When randomly distributed Zr_W substitutional defects in W (tungsten) (space group Im3̄m) (6.0 per 100 lattice sites) is calculated with r2SCAN on PBEsol geometries, the density of states at the Fermi level is 0.36 states/(eV atom). We ran DFT-PBEsol on amorphous-phase Ni₄₅Al₃₀O₂₅ (melt-quenched, begun with parallel moments) (remark: its elements have begun to separate, so it may depend on the cell's size; a learned potential made the glass) and found that its density of states at the Fermi level is 0.60 states/(eV atom). When an isolated 1.37 nm thick (112) slab of Al₃Ti (titanium trialuminide) (space group I4/mmm) (D022 structure, 6 atomic layers) is calculated with PBEsol on rescaled r2SCAN geometries (remark: functionals differ widely on its moments), the density of states at the Fermi level is 0.587 states/(eV atom). We ran PBEsol + non-self-consistent spin-orbit coupling on rescaled r2SCAN geometries on a free-standing 0.73 nm thick (100) film of PtAl (space group P213) (6 atomic layers, both faces Al/Pt-terminated and cut 0.92 Å above the next Al/Pt layer, with 4.2 F atoms/nm² adsorbed in an ordered layer on the top face) and found that its DOS(E_F) normalised by the number of atoms in the conductor is 0.268 states/(eV atom).